First-principles data

According to r2SCAN meta-GGA, CrIr (P4/mmm) has a formation energy per atom of -0.2 eV/atom.
According to r2SCAN+rVV10, InSnBSe5 (P3) has a formation energy per atom of -0.4 eV/atom.
According to DFT (PBEsol), K2Cu4Co2S5 (I4/mmm) has a formation energy per atom of -0.5 eV/atom.
According to r2SCAN meta-GGA, SrAl3B (P-1) has a formation energy per atom of -0.1 eV/atom.
According to r2SCAN meta-GGA, Al₃Co₂Mn₂ (I4/mmm, #139) has a formation energy per atom of -0.4 eV/atom.
At the r2SCAN meta-GGA level, Au₂O₅Ru (Amm2, #38) shows a formation energy per atom of -0.5 eV/atom.
At the r2SCAN+rVV10 level, AuCaSb (F-43m, #216) shows a formation energy per atom of -0.9 eV/atom.
According to r2SCAN+rVV10, Ag₂Se₅Ta₂ (P2₁/m, #11) has a formation energy per atom of -0.6 eV/atom.
According to r2SCAN meta-GGA, Cu₁₇Pd₉Pt₆ (Fm-3m, #225) has a formation energy per atom of -0.1 eV/atom.
According to r2SCAN meta-GGA, CoFeMn₄N₄ (Cmmm, #65) has a formation energy per atom of -0.4 eV/atom.
At the r2SCAN meta-GGA level, CrFe₃Mo₄Pt₈ (P4/mmm, #123) shows a formation energy per atom of -0.3 eV/atom.
According to optB86b-vdW, Cu5BeTe8Cl8 (Ibam) has a formation energy per atom of -0.5 eV/atom.
According to r2SCAN+rVV10, AgInTe₄Zr (Pm, #6) (spin polarisation off) has a formation energy per atom of -0.6 eV/atom.
According to r2SCAN+U, B₂CrHLiO₆ (P-1, #2) has a formation energy per atom of -2.2 eV/atom.
According to r2SCAN meta-GGA, Au₆MnZn (Cmcm, #63) has a formation energy per atom of -0.2 eV/atom.
At the r2SCAN meta-GGA level, CoFe₃Nd₂Si₄ (C222, #21) shows a formation energy per atom of -0.5 eV/atom.